Crystal & Symmetry & Theory & Formation energy [eV per atom] \\
\hline
BaCsH$_6$Rh & F$\bar{4}$3m & DFT (r2SCAN) & -0.52 \\